Compound  Case  Method  Shortest bond length from Ce to the ligand's sulfuryl O [Å]  Longest bond length from Ce to the ligand's sulfuryl O [Å]  Length of the shortest Ce–OH₂ bond [Å]  Ce–H2O bond length (max) [Å]
[Ce(SO<sub>4</sub>)<sub>2</sub>(H<sub>2</sub>O)<sub>5</sub>] species in an aqueous medium  distorted capped square antiprismatic, singlet, ligand bound by 4 sulfuryl O; ligand, in any protonation state: sulfate  B3LYP-D4/C-PCM with no outer waters  2.346  2.389  2.499  2.548